r²SCAN gives P2Pd7Sn [I4/mmm] a worst-axis resistivity scaling figure of merit ρ0 × λ of 29.3 ×10⁻¹⁶ Ω m².